Q: What does r2SCAN+D3(BJ) give for a Ti-on-vanadium substitution (8-fold site) in V5B2C (space group I4/mcm) (10% Ti)?
A: The DOS within ~0.4 eV of E_F is 0.517 states/eV per atom.

Task: estimate the DFT-r2SCAN result for a neutral O vacancy defect (site 1 of 4) in In3GeO6 (space group Cmc21) (40-atom cell).
Answer: DOS within ~0.4 eV of E_F 0.069 states/eV per atom

Q: What does DFT-HSE06 give for Mo substituting for Ti in Ti3Zn3N (space group Fd-3m) (1 in 12)?
A: The DOS within ~0.4 eV of E_F is 0.444 states/eV per atom.

Task: estimate the r2SCAN+rVV10 result for L10 NiFe (space group P4/mmm).
Answer: DOS within ~0.4 eV of E_F 0.614 states/eV per atom, spin polarization around the Fermi energy -58.00 % and largest local magnetic moment (spin contribution) 2.962 Bohr magnetons
Measurements on Fe0.5Ni0.5 (alloy, Fm-3m) find an ordered moment of 2.6 μB (for Fe, neutron diffraction and magnetometry).

Q: What does DFT-PBEsol give for SnNbTi2 (space group P4/mmm)?
A: The DOS within ~0.4 eV of E_F is 0.846 states/eV per atom.

Task: estimate the DFT-PBEsol result for a neutral Sc-on-Ir antisite in Sc3Ir2In3 (space group P-62m) (24-atom cell).
Answer: DOS within ~0.4 eV of E_F 0.606 states/eV per atom

Q: What does DFT-PBEsol give for ordered Zr2Al0.5In0.5 (space group Amm2)?
A: The DOS within ~0.4 eV of E_F is 0.956 states/eV per atom, the G_Hill is 53.20 GPa, the aggregate Young's modulus Y (VRH) is 137.3 GPa, the mixing enthalpy with respect to P63/mmc Zr2In and P63/mmc Zr2Al is 8.978 meV atom⁻¹, the ν_VRH is 0.291 and the polycrystalline longitudinal sound velocity is 5.174 km s⁻¹.

Q: What does AM05 give for Ta3Mo (space group P-1)?
A: The DOS within ~0.4 eV of E_F is 1.035 states/eV per atom.

Q: What does vdW-DF-cx give for CaLa2CBi (space group P4/mmm)?
A: The DOS within ~0.4 eV of E_F is 0.543 states/eV per atom.

Task: estimate the DFT-PBEsol result for Mo2LaSi2C (space group P4/mmm).
Answer: DOS within ~0.4 eV of E_F 0.512 states/eV per atom

Task: estimate the DFT-PBEsol result for a S-on-O substitution in AuBaO2 (space group P63/mmc) (1 in 16).
Answer: DOS within ~0.4 eV of E_F 1.074 states/eV per atom

Q: What does DFT-PBEsol give for neutral antisite Zr on the Hf sublattice in SnZrHfN (space group P-6m2) (32-atom cell)?
A: The DOS within ~0.4 eV of E_F is 0.436 states/eV per atom.

Task: estimate the DFT-PBEsol result for a Pb-on-Pd substitution in B2 CuPd (space group Pm-3m) (1 in 16) (remark: doubtful).
Answer: DOS within ~0.4 eV of E_F 0.637 states/eV per atom

Task: estimate the DFT-HSE06 result for an In-on-Ag substitution in Ag2YSr2 (space group P4/mbm) (1 in 12).
Answer: DOS within ~0.4 eV of E_F 0.696 states/eV per atom

Q: What does DFT-r2SCAN give for a Zn-on-Mg substitution in RuMgBa2O6 (space group Fm-3m) (1 in 4) (remark: not the ground state)?
A: The DOS within ~0.4 eV of E_F is 0.333 states/eV per atom, the spin polarization around the Fermi energy is 96.34 %, the total spin magnetic moment of the cell is 8 Bohr magnetons and the largest local magnetic moment (spin contribution) is 1.190 Bohr magnetons.

Task: estimate the N12 result for In3S (space group R-3m).
Answer: DOS within ~0.4 eV of E_F 0.376 states/eV per atom

Q: What does DFT (LDA) give for neutral antisite Pd on the Fe sublattice (site 1 of 4) in PdFe15 (space group Pm-3m) (32-atom cell)?
A: The DOS within ~0.4 eV of E_F is 1.105 states/eV per atom, the spin polarization around the Fermi energy is 5.16 %, the total spin magnetic moment of the cell is 63.47 Bohr magnetons and the largest local magnetic moment (spin contribution) is 2.268 Bohr magnetons.

Task: estimate the DFT-PBEsol result for neutral antisite Al on the Zn sublattice (site 2 of 3) in Sn3AlZn4Ba2 (space group P-4m2) (30-atom cell).
Answer: DOS within ~0.4 eV of E_F 0.284 states/eV per atom

Q: What does DFT-HSE06 give for a Fe-on-Pd substitution (site 3 of 4) in In2NiPd9 (space group P4/mmm) (1 in 18) (remark: doubtful: the cells may be in different spin or electronic states, so their differences needn't come from the stated change)?
A: The DOS within ~0.4 eV of E_F is 0.430 states/eV per atom, the spin polarization around the Fermi energy is -18.24 % and the total spin magnetic moment of the cell is 7.916 Bohr magnetons.

Task: estimate the DFT-PBEsol result for Mo5W2Nb (space group I4/mmm).
Answer: DOS within ~0.4 eV of E_F 0.505 states/eV per atom

Q: What does DFT-PBEsol give for NiMoNb2 (space group P4/mmm)?
A: The DOS within ~0.4 eV of E_F is 0.944 states/eV per atom.

Task: estimate the DFT-PBEsol result for ordered Sr0.5Ca0.5Cu2O3 (space group Pmm2).
Answer: DOS within ~0.4 eV of E_F 0.296 states/eV per atom

Q: What does DFT-HSE06 give for the neutral N interstitial in MoW8 (space group I4/mmm) (27-atom cell)?
A: The DOS within ~0.4 eV of E_F is 0.408 states/eV per atom.

Q: What does DFT-r2SCAN give for a Cu-on-Pt substitution (site 3 of 4) in In2Pt9Mo (space group P4/mmm) (1 in 18)?
A: The DOS within ~0.4 eV of E_F is 0.556 states/eV per atom.